BEEF-vdW run on Hg6ZnCdTe8 (space group P1) finished: ΔH_mix relative to Hg₃ZnTe₄ (Pc) and Hg₃CdTe₄ (Pc) = 0.412 meV atom⁻¹